{"formula": "Mn6GaCuN2", "sg": "Fm-3m", "xc": "PET-OMat-S (machine-learned potential)", "ΔHf [eV atom⁻¹]": -0.26}